interstitial H near the interface of monoclinic HfO2(001) on amorphous SiO2 (0.6 Å into the monoclinic HfO2 from interface 2, bonded to 1 O at charge +2, bonded to 1 Hf + 1 Si at charge -1) was studied in hybrid DFT (HSE06) (remark: one site in one model; shallow levels aren't counted; its depth differs with its charge), where its lowest-formation-energy charge state at the VBM of monoclinic HfO2 equals 1 e and its stable charge state for a Fermi level at the conduction band bottom of monoclinic HfO2 equals -1 e.